First-principles data

When gaseous TaCl4Br (name: bromotetrachlorotantalum) is calculated with PBE0-D3(BJ)//ωB97X-D3(BJ) (remark: not checked against measurements), the first vertical ionization energy is 10.53 eV, the IE_ad is 9.68 eV, the EA (vertical) is 2.32 eV, the EA (adiabatic) is 2.53 eV and the VDE (anion) is 2.79 eV. When gaseous InMe(NEtMe) (name: (ethylmethylamido)(methyl)indium) is calculated with B2GP-PLYP-D3(BJ)//ωB97X-D3(BJ) (remark: not checked against measurements), the first vertical ionization energy is 7.02 eV, the IE_ad is 5.86 eV, the EA (vertical) is 1.06 eV, the EA (adiabatic) is 1.58 eV and the VDE (anion) is 1.85 eV. When gaseous MgH(NMe2) (name: (dimethylamido)hydridomagnesium) is calculated with ωB97M-V//ωB97X-D3(BJ) (remark: not checked against measurements), the first vertical ionization energy is 7.52 eV, the IE_ad is 7.26 eV, the EA (adiabatic) is 0.15 eV and the VDE (anion) is 0.69 eV. When gaseous BMe(NH2) (name: amido(methyl)boron) is calculated with B2GP-PLYP-D3(BJ)//ωB97X-D3(BJ) (remark: not checked against measurements), the first vertical ionization energy is 7.43 eV and the IE_ad is 6.05 eV. When gaseous MoO2Cl2(NHMe2) (name: dichloro(dimethylamine)dioxomolybdenum) is calculated with B2GP-PLYP-D3(BJ)//ωB97X-D3(BJ) (remark: not checked against measurements; spin-contaminated), the first vertical ionization energy is 11.02 eV. We ran B2GP-PLYP-D3(BJ)//ωB97X-D3(BJ) on gaseous TiCp2Me (name: bis(cyclopentadienyl)(methyl)titanium) (remark: not checked against measurements) and found that its first vertical ionization energy is 5.99 eV, its IE_ad is 5.96 eV, its EA (vertical) is -0.01 eV, its EA (adiabatic) is 0.20 eV and its VDE (anion) is 0.22 eV. When gaseous FeMe2 (name: dimethyliron) is calculated with PBE0-D3(BJ)//ωB97X-D3(BJ) (remark: not checked against measurements), the first vertical ionization energy is 8.69 eV, the IE_ad is 7.82 eV, the EA (vertical) is 0.81 eV, the EA (adiabatic) is 0.86 eV and the VDE (anion) is 0.83 eV. We ran ωB97M-V//ωB97X-D3(BJ) on gaseous SiMe3(OEt) (name: ethoxytrimethylsilane) (remark: not checked against measurements) and found that its first vertical ionization energy is 9.69 eV and its IE_ad is 9.14 eV. When gaseous H2O (name: water) is calculated with B2GP-PLYP-D3(BJ)//ωB97X-D3(BJ), the first vertical ionization energy is 12.65 eV. We ran B2GP-PLYP-D3(BJ)//ωB97X-D3(BJ) on gaseous BBr2 (name: boron dibromide) (remark: not checked against measurements) and found that its first vertical ionization energy is 8.38 eV, its EA (vertical) is 0.77 eV, its EA (adiabatic) is 1.49 eV and its VDE (anion) is 2.38 eV. When gaseous PbO (name: lead monoxide) is calculated with CCSD(T)//ωB97X-D3(BJ) (remark: not checked against measurements), the first vertical ionization energy is 9.71 eV, the IE_ad is 9.35 eV, the EA (vertical) is 0.61 eV, the EA (adiabatic) is 0.74 eV and the VDE (anion) is 0.72 eV. When gaseous SnF(OH)3 (name: fluorotrihydroxotin) is calculated with B2GP-PLYP-D3(BJ)//ωB97X-D3(BJ) (remark: not checked against measurements), the first vertical ionization energy is 12.25 eV, the IE_ad is 11.15 eV, the EA (vertical) is 0.52 eV, the EA (adiabatic) is 1.36 eV and the VDE (anion) is 3.07 eV. When gaseous TeOCl (name: chlorooxotellurium) is calculated with CCSD(T)//ωB97X-D3(BJ) (remark: not checked against measurements), the first vertical ionization energy is 9.00 eV, the IE_ad is 9.00 eV and the EA (vertical) is 1.98 eV. We ran B2GP-PLYP-D3(BJ)//ωB97X-D3(BJ) on gaseous GaH(NH2)2 (name: diamidohydridogallium) and found that its first vertical ionization energy is 9.09 eV. We ran CCSD(T)//ωB97X-D3(BJ) on gaseous BMe(NMe3) (name: methyl(trimethylamine)boron) (remark: not checked against measurements) and found that its first vertical ionization energy is 5.88 eV and its IE_ad is 5.34 eV. We ran PBE0-D3(BJ)//ωB97X-D3(BJ) on gaseous SnMeCl3 (name: trichloro(methyl)tin) (remark: not checked against measurements) and found that its first vertical ionization energy is 10.86 eV, its IE_ad is 10.32 eV, its EA (vertical) is 0.43 eV, its EA (adiabatic) is 1.79 eV and its VDE (anion) is 3.14 eV. We ran ωB97M-V//ωB97X-D3(BJ) on gaseous PMe2(OtBu) (name: (tert-butoxy)dimethylphosphine) (remark: not checked against measurements) and found that its first vertical ionization energy is 8.28 eV and its IE_ad is 7.51 eV. When gaseous LaCl2Br (name: bromodichlorolanthanum) is calculated with PBE0-D3(BJ)//ωB97X-D3(BJ), the first vertical ionization energy is 10.31 eV. We ran CCSD(T)//ωB97X-D3(BJ) on gaseous AuMe(N2) (name: (dinitrogen)(methyl)gold) (remark: not checked against measurements) and found that its first vertical ionization energy is 9.42 eV, its IE_ad is 9.27 eV, its EA (adiabatic) is -0.06 eV and its VDE (anion) is 0.51 eV. When gaseous CHI2 (name: diiodomethyl radical) is calculated with CCSD(T)//ωB97X-D3(BJ) (remark: not checked against measurements), the first vertical ionization energy is 7.71 eV, the EA (vertical) is 0.95 eV, the EA (adiabatic) is 1.93 eV and the VDE (anion) is 2.72 eV. We ran B2GP-PLYP-D3(BJ)//ωB97X-D3(BJ) on gaseous NiCl2(OMe2) (name: dichloro(dimethyl ether)nickel) (remark: not checked against measurements; an electronic state is unsure) and found that its first vertical ionization energy is 10.45 eV. We ran CCSD(T)//ωB97X-D3(BJ) on gaseous Ta(OH) (name: hydroxotantalum) (remark: not checked against measurements; spin-contaminated) and found that its first vertical ionization energy is 6.97 eV, its EA (vertical) is 0.33 eV and its EA (adiabatic) is 0.49 eV. When gaseous CHF2 (name: difluoromethyl radical) is calculated with ωB97M-V//ωB97X-D3(BJ) (remark: not checked against measurements), the first vertical ionization energy is 9.94 eV and the VDE (anion) is 1.80 eV. When gaseous Sn(NH2)2 (name: diamidotin) is calculated with B2GP-PLYP-D3(BJ)//ωB97X-D3(BJ) (remark: not checked against measurements; spin-contaminated), the first vertical ionization energy is 8.86 eV.